Formula; Space group; System; Functional; Result
TaCuAl6; P4/mmm, tetragonal; neutral vacant Al site (next to 8 Al, 2 Cu and 2 Ta), 32-atom cell; r2SCAN; electronic density of states near the Fermi level (within about 0.4 eV) 0.446 states/eV per atom
Ti6Ir7Al16; Fm-3m, cubic; substitutional Pd on the Ir site (site 1 of 2), 1 in 7; optB86b-vdW; electronic density of states near the Fermi level (within about 0.4 eV) 0.470 states/eV per atom
BaPtZn3; I4mm, tetragonal; -; r2SCAN; electronic density of states near the Fermi level (within about 0.4 eV) 0.474 states/eV per atom
ThAsS; P4/nmm; neutral C interstitial, 24-atom cell; r2SCAN; electronic density of states near the Fermi level (within about 0.4 eV) 0.262 states/eV per atom
Ga2Al4N5As; Cm, monoclinic; substitutional C on the N site (site 2 of 5), 1 in 10; HSE06; electronic density of states near the Fermi level (within about 0.4 eV) 0.017 states/eV per atom
Sr2Au; I4/mcm, tetragonal; neutral Sr on the Au site, 24-atom cell; HSE06; electronic density of states near the Fermi level (within about 0.4 eV) 0.686 states/eV per atom
Mg4As3; I-43d, cubic; -; PBEsol; electronic density of states near the Fermi level (within about 0.4 eV) 0.496 states/eV per atom
ordered BaAg2Ga1.5Al0.5; C222, orthorhombic; -; r2SCAN; electronic density of states near the Fermi level (within about 0.4 eV) 0.563 states/eV per atom
TcBr3; Pmmn; -; r2SCAN+rVV10; electronic density of states near the Fermi level (within about 0.4 eV) 0.859 states/eV per atom
Sc3O; P63/mcm, hexagonal; neutral vacant Sc site, 24-atom cell; LDA; electronic density of states near the Fermi level (within about 0.4 eV) 1.159 states/eV per atom
Ba2MgPd4Sb3; P-4m2, tetragonal; neutral Sb on the Pd site (site 1 of 3), 40-atom cell; PBEsol; electronic density of states near the Fermi level (within about 0.4 eV) 0.431 states/eV per atom
ordered SrGa1.5Al0.5; P-6m2, hexagonal; substitutional Sn on the Ga site (site 2 of 3), 1 in 12; LDA; electronic density of states near the Fermi level (within about 0.4 eV) 0.432 states/eV per atom
BaPd8P2; C2/m, monoclinic; neutral vacant P site, 33-atom cell; r2SCAN+SOC; electronic density of states near the Fermi level (within about 0.4 eV) 0.489 states/eV per atom
TiMo3STe7; Pm; Br substituting for Te (site 1 of 7), 1 in 14; rVV10; electronic density of states near the Fermi level (within about 0.4 eV) 0.580 states/eV per atom
Y3SeS2; P-3m1, trigonal; substitutional Hf on the Y site (next to 6 S), 1 in 12; HSE06; electronic density of states near the Fermi level (within about 0.4 eV) 0.425 states/eV per atom
La2AuAl7; P4mm, tetragonal; neutral vacant La site (next to 16 Al), 40-atom cell; PBEsol; electronic density of states near the Fermi level (within about 0.4 eV) 0.341 states/eV per atom
TaWMo3N5; P3m1, trigonal; neutral Ta on the W site, 40-atom cell; r2SCAN; electronic density of states near the Fermi level (within about 0.4 eV) 0.437 states/eV per atom
Sc6AlGaO; F-43m; -; PBEsol; "electronic density of states near the Fermi level (within about 0.4 eV) 0.959 states/eV per atom; isotropic shear modulus μ (Hill approximation) 51.39 GPa; E_Hill 128.4 GPa; maximum zone-centre phonon frequency ω_max of the modelled cell 464.9 1/cm; ΔE_mix vs. Fm-3m Sc6Ga2O and Fm-3m Sc6Al2O 0.984 meV atom⁻¹; ν_VRH 0.250"
GaAl2N2As; P1, triclinic; neutral Cu interstitial defect, 24-atom cell; optB88-vdW; electronic density of states near the Fermi level (within about 0.4 eV) 0.119 states/eV per atom
Y2Pt; Pnma; Zn substituting for Pt, 1 in 8; r2SCAN+SOC; electronic density of states near the Fermi level (within about 0.4 eV) 0.872 states/eV per atom
SrZn3Ga; I4mm, tetragonal; substitutional Ge on the Ga site, 1 in 5; r2SCAN; electronic density of states near the Fermi level (within about 0.4 eV) 0.384 states/eV per atom
NiAs-type palladium monotelluride; -; substitutional P on the Te site, 1 in 16; PBEsol; electronic density of states near the Fermi level (within about 0.4 eV) 0.490 states/eV per atom
TiTaAlN; P-6m2, hexagonal; neutral Ti on the Ta site, 32-atom cell; MVS; electronic density of states near the Fermi level (within about 0.4 eV) 0.397 states/eV per atom
ordered PtSSe0.5Te0.5; Cm, monoclinic; neutral S on the Pt site (next to 3 S, 1 Se and 2 Te), 36-atom cell; LDA; electronic density of states near the Fermi level (within about 0.4 eV) 0.257 states/eV per atom